First-principles data

lead vanadate fluorapatite (V3Pb5O12F); r2SCAN; ρ 6.95 g/cc
khibinskite (ZrK2Si2O7); r2SCAN; theoretical E_gap 5.34 eV